compound & symmetry & system & method & heat of formation [eV per atom] & observed \\
\hline
KCu$_{4}$AsS$_{4}$ & P2$_{1}$, monoclinic & - & SCAN & -0.47 & - \\
CsYCdSe3 & Cmcm & - & MS2 & -1.47 & - \\
Ti$_{2}$GaN MAX phase & - & - & DFT-LDA & -1.46 & - \\
rocksalt HoN & - & - & DFT-LDA & -2.09 & formation enthalpy = -1.84 eV/atom (rock salt) \\
wurtzite CdSe & P63mc & - & AM05 & -0.59 & formation enthalpy = -136 kJ/mol (α (hexagonal), 298 K) \\
Heusler Pd$_{2}$ZrIn & - & - & rev-vdW-DF2 & -0.71 & - \\
β-Ga$_{2}$O$_{3}$ & - & on the r2SCAN structure & RPA & -2.15 & formation enthalpy = -1089 kJ/mol (298.15 K) \\
GaNb$_{4}$S$_{8}$ & F-43m, cubic & - & HSE06+D3 & -1.17 & - \\